Computed values

the bcc Mo Σ3 (112)[1-10] coherent twin boundary with W at the boundary (substitutional solute on the Mo site, 1.37 atoms nm⁻²) was studied in DFT (r2SCAN) (remark: the solute's site lies off the boundary plane), where its closest W-Mo approach equals 2.73 Å, its W solute Bader net charge equals -0.17 e and its grain boundary expansion relative to the clean boundary, measured along the boundary normal equals 0.00 Å.